Computed values

Calculations on the band of the rock of CH3 bonded to N (mixed with the antisymmetric N-C stretch of CH3 bonded to N; torsion of OH bonded to Si; the 2nd highest in wavenumber of 3 such; 9 modes per cell) at the reacting site after the step Hf-O-H* + Hf(NMe2)4 → Hf-O-Hf(NMe2)3* + HNMe2 (earlier: HfCl4 binds at O-H and loses Cl as HCl, then H2O replaces the grafted group's Cl with OH, releasing HCl (three times)) on Q³ α-cristobalite SiO2(101) surface (4.9 SiOH nm⁻²) (1.6 nm² cell) with r²SCAN+rVV10 (remark: not checked against measurements; the product may have lower forms) yield an infrared intensity I_⊥ (per cell, field perpendicular to the surface plane) of 15 km/mol.